Within vdW-DF2, Ti₃NiS₆ [R3̄] is found to have an average DOS within approximately ±0.2 eV of the Fermi level of 0.384 states/eV per atom.
the (110) MoGeSi surface [P4/mmm] (9.2 Å thick film) was studied in r²SCAN, where its average DOS within approximately ±0.2 eV of the Fermi level equals 0.464 states/eV per atom.
Hf₆PtTe₂ [P6̄2m] was studied in rMS-RPBEl, where its average DOS within approximately ±0.2 eV of the Fermi level equals 0.508 states/eV per atom.
Within HISS, the (110) MgSc₃Ru₂ surface [P4/mmm] (6.8 Å thick film) is found to have an average DOS within approximately ±0.2 eV of the Fermi level of 0.523 states/eV per atom.
Within GGA-PBEsol, the (101) Au₂Sn surface [I4/mmm] (17.0 Å thick film) is found to have an average DOS within approximately ±0.2 eV of the Fermi level of 0.326 states/eV per atom.
the (110) Ba₂Rh surface [P4₂/mnm] (10.1 Å thick film) was studied in GGA-PBEsol, where its average DOS within approximately ±0.2 eV of the Fermi level equals 1.102 states/eV per atom.
V₅Al₄ [I4/mmm] was studied in r2SCAN+D3(BJ), where its average DOS within approximately ±0.2 eV of the Fermi level equals 0.527 states/eV per atom.
A film with its surfaces parallel to the (110) planes of Fr₃Bi (ca. 10 Å thick, outermost francium exchanged for sodium) was studied in r²SCAN (remark: doubtful), where its average DOS within approximately ±0.2 eV of the Fermi level equals 0.529 states/eV per atom.
The (110) surface of W8Cr [I4/mmm] (13.2 Å film) was studied in optB86b-vdW, where its average DOS within approximately ±0.2 eV of the Fermi level equals 0.687 states/eV per atom.
Ir8Cu [I4/mmm] was studied in BEEF-vdW, where its average DOS within approximately ±0.2 eV of the Fermi level equals 1.165 states/eV per atom.
Ti₃In₂ [R3̄m] was studied in r²SCAN, where its average DOS within approximately ±0.2 eV of the Fermi level equals 0.687 states/eV per atom, its spin polarization P close to the Fermi level equals -31.16 % and its maximum spin magnetic moment on a single atom equals 0.872 μB.
La₃Au₂Si₄ [C2/m] was studied in r²SCAN, where its average DOS within approximately ±0.2 eV of the Fermi level equals 0.478 states/eV per atom.
Within GGA-PBEsol, the (110) surface of DyAu2In [Fm-3m] (4.9 Å film) (remark: doubtful) is found to have an average DOS within approximately ±0.2 eV of the Fermi level of 1.962 states/eV per atom.
Within HSE06, the (001) TiTaSn surface [I4/mmm] (7.3 Å thick film) is found to have an average DOS within approximately ±0.2 eV of the Fermi level of 0.552 states/eV per atom.
A (110) film of ZrTaC (about 9 Å thick (on the ordered crystal's own axes), with B for the outermost C) was studied in GGA-PBEsol, where its average DOS within approximately ±0.2 eV of the Fermi level equals 0.663 states/eV per atom.
Within HSE03, a film with its surfaces parallel to the (010) planes of FePd₅ (ca. 11 Å thick, outermost palladium exchanged for copper) is found to have an average DOS within approximately ±0.2 eV of the Fermi level of 0.294 states/eV per atom, a spin polarization P close to the Fermi level of -22.14 % and a maximum spin magnetic moment on a single atom of 3.545 μB.
Within HSE06, the (100) MoIr₂Co surface [I4/mmm] (5.7 Å thick film) is found to have an average DOS within approximately ±0.2 eV of the Fermi level of 0.578 states/eV per atom, a spin polarization P close to the Fermi level of 6.49 % and a maximum spin magnetic moment on a single atom of 2.459 μB.
Within rVV10, a 2D form of NiV₂Se₆ [C2/m] (2L) is found to have an average DOS within approximately ±0.2 eV of the Fermi level of 0.339 states/eV per atom.
Within r2SCAN+D3(BJ), the (100) Y₄SiAs₂Se surface [I4̄m2] (11.5 Å thick film) is found to have an average DOS within approximately ±0.2 eV of the Fermi level of 0.113 states/eV per atom.
RuCo₂Al₃ [P4/mmm] was studied in LDA, where its average DOS within approximately ±0.2 eV of the Fermi level equals 0.452 states/eV per atom.
MnPdS2 [R-3m] was studied in HSE06, where its average DOS within approximately ±0.2 eV of the Fermi level equals 0.250 states/eV per atom, its spin polarization P close to the Fermi level equals 95.85 % and its maximum spin magnetic moment on a single atom equals 3.713 μB.
Within r²SCAN, the (110) Ru₅GeSi₄ surface [P4/mmm] (6.2 Å thick film) is found to have an average DOS within approximately ±0.2 eV of the Fermi level of 0.452 states/eV per atom.
the (100) EuGa₂Al₂ surface [I4/mmm] (8.4 Å thick film) was studied in HSE06 (remark: doubtful), where its average DOS within approximately ±0.2 eV of the Fermi level equals 0.210 states/eV per atom.
A 2D form of AgBrCl [P2₁/m] (1-layer) was studied in HSE12s+SOC, where its average DOS within approximately ±0.2 eV of the Fermi level equals 0.923 states/eV per atom.
A film with its surfaces parallel to the (110) planes of Hf₅In₃ (thickness ≈ 11 Å, indexed as {100} in the underlying cubic cell, Ga substituted for the outermost In) was studied in r²SCAN, where its average DOS within approximately ±0.2 eV of the Fermi level equals 0.933 states/eV per atom.
the (100) ScTaGa surface [P4/nmm] (9.7 Å thick film) was studied in HSE06, where its average DOS within approximately ±0.2 eV of the Fermi level equals 0.636 states/eV per atom.
Within AM05, a film with its surfaces parallel to the (100) planes of Y₂RhSi₂ (approximately 13 Å thick, indexed in the unit cell of the ordered structure) is found to have an average DOS within approximately ±0.2 eV of the Fermi level of 0.682 states/eV per atom.
Within r²SCAN, the (110) surface of VIr8 [I4/mmm] (11.4 Å film) is found to have an average DOS within approximately ±0.2 eV of the Fermi level of 1.074 states/eV per atom.
Within LDA, a film with its surfaces parallel to the (0001) planes of Sc₄Ir₂Si (approximately 15 Å thick, indexed in the ordered unit cell, with Ti on the outermost Sc sites) is found to have an average DOS within approximately ±0.2 eV of the Fermi level of 0.799 states/eV per atom and a maximum spin magnetic moment on a single atom of 0.003 μB.
Within GGA-PBEsol, the (001) ZrNi₄P₂ surface [P4₂/mnm] (8.9 Å thick film) is found to have an average DOS within approximately ±0.2 eV of the Fermi level of 0.765 states/eV per atom.
Within HSE06, the (0001) RhPd₂In₆ surface [P3̄m1] (10.8 Å thick film) (remark: doubtful) is found to have an average DOS within approximately ±0.2 eV of the Fermi level of 0.389 states/eV per atom.
BaAuSn₃ [I4mm] was studied in r²SCAN, where its average DOS within approximately ±0.2 eV of the Fermi level equals 0.243 states/eV per atom.